Computed values

crystal	space group	case	theory	result
HfV₂O₆	Pbcn, No. 60	bands: r2scan	constrained RPA (on r²SCAN's bands without spin)	repulsion U in the frontier d bands by constrained RPA 3.3 eV; Hund's coupling J in the frontier d bands by constrained RPA 0.41 eV; ratio U/W of the frontier d bands by constrained RPA 2.05; ratio of the cost of moving an electron between two ions to its orbitals' spread by hopping 1.64
Sr₂CoRuO₆	C2/m, No. 12	-	r²SCAN	shear modulus 73 GPa; Young's modulus 190 GPa
Cu₂ZnSiSe₃S	P1, No. 1	-	r²SCAN	formation energy -0.5 eV/atom
ZnBeGe₂N₄	Pmn2₁, No. 31	-	r²SCAN	bulk modulus 199 GPa